Calculated properties

[r2SCAN+U+rVV10] C2H18CoN2O12S2 (No. 2): net magnetization = 0.1 μB per atom
[r2SCAN+U] PuCrGa2O8 (No. 65): net magnetization = 0.3 μB per atom